Simulation summary

r2SCAN+rVV10 gives Mo(110) + 4.8 N/nm² (adsorbed on the bare surface) (surface unit cell of 0.84 nm²) (remark: from a provisional projection) a mean N-Mo ICOHP (added N bonded to 3 Mo) of -5.63 eV and a mean N-Mo bond order ICOBI (added N bonded to 3 Mo) of 0.84.